[r2SCAN+rVV10] Q³ α-cristobalite SiO2(101) surface (4.9 SiOH nm⁻²), band of the rock of CH3 bonded to Al (the higher in wavenumber of 2 such; 3 modes per cell) at the reacting site after the step O-SiMe3* + [AlMe2(OiPr)]2 → O-Al2Me3(OiPr)2* + SiMe4 (earlier: SiMe3(NMe2) binds at O-H and loses NMe2 as HNMe2), in-plane cell area of 1.6 nm² (remark: such values missed their lab check in r2SCAN+rVV10; the product may have lower forms; less sure, as it couples to atoms that were held): harmonic vibrational frequency of the band's lowest mode = 717 1/cm, harmonic wavenumber of the highest mode in the band = 751 1/cm, harmonic vibrational frequency for an electric field normal to the surface = 747 1/cm, ν̃_harm for in-plane polarised light = 730 1/cm